BaMn2F6 (P-31m) by PET-OMat-S (machine-learned potential) → C44 26.53 GPa, Poisson's ratio (Voigt–Reuss–Hill average) 0.342, longitudinal sound velocity vl (polycrystalline) 4.527 km s⁻¹, polycrystalline transverse sound velocity 2.216 km s⁻¹, Debye temperature from elastic constants 285.9 K
Hf3Ti3Ru4Ir2 (P4/mmm) by SevenNet-l3i5 (machine-learned potential) → C44 53.78 GPa, Poisson's ratio (Voigt–Reuss–Hill average) 0.420, longitudinal sound velocity vl (polycrystalline) 4.644 km s⁻¹, polycrystalline transverse sound velocity 1.723 km s⁻¹, Debye temperature from elastic constants 230.0 K
Hg7S2Te5 (R3m) by Stillinger-Weber (force field) → C44 14.48 GPa, Poisson's ratio (Voigt–Reuss–Hill average) 0.350, longitudinal sound velocity vl (polycrystalline) 2.933 km s⁻¹, polycrystalline transverse sound velocity 1.409 km s⁻¹, Debye temperature from elastic constants 150.2 K
TiIr3Ga2 (P4/mmm), at 5 GPa by SevenNet-l3i5 (machine-learned potential) → C44 44.90 GPa, Poisson's ratio (Voigt–Reuss–Hill average) 0.407, longitudinal sound velocity vl (polycrystalline) 4.601 km s⁻¹, polycrystalline transverse sound velocity 1.819 km s⁻¹, Debye temperature from elastic constants 252.4 K